Computed values

HSE06@PBE gives vacancy-ordered double perovskite Rb2PtCl6 [Fm-3m] (on the lattice of Cs2PtCl6) a calculated smallest direct gap of 3.429 eV.

CHGNet 0.3.0+D3(BJ) (machine-learned potential) predicts that aluminum telluride (Al2Te3) [R3] (under +4.5% shear between [1-100] and [0001]) has an energy relative to the unstrained cell of 0.760 meV/atom and a shear stress of 0.157 GPa.